Crystal	Symmetry	Functional	Remark	Result
Ti4In2ON	No. 164	DFT-r2SCAN	-	magnetic moment per atom 0.00 μB per atom
SrSiF6	No. 148	DFT-r2SCAN	without LO-TO splitting	maximum zone-center phonon frequency (no LO-TO splitting) 721 cm-1